Calculations on monoclinic AsP5 [Cm] with r2SCAN+rVV10 yield a B0 of 32 GPa.
Calculations on GaP3O9 [P21/c] with r2SCAN yield a B0 of 57 GPa.
With r2SCAN, we obtain for SrLaAgAu [Amm2] a B0 of 48 GPa.
Calculations on monoclinic C16H16N6O8 [C2] with r2SCAN+rVV10 yield a B0 of 18 GPa.
Calculations on Sc3NiPd2Sn3 [P-62m] with r2SCAN yield a B0 of 115 GPa.
Calculations on hexagonal Sn3PtRh2La3 [P-62m] with r2SCAN yield a B0 of 101 GPa.
With r2SCAN, we obtain for Ca2SiS4 [Ama2] a B0 of 42 GPa.
Experimentally, Y2O3 (Ia-3) has a bulk modulus of 145 GPa. Calculations on Gd2S3-type Y2O3 [Pnma] with r2SCAN yield a B0 of 156 GPa.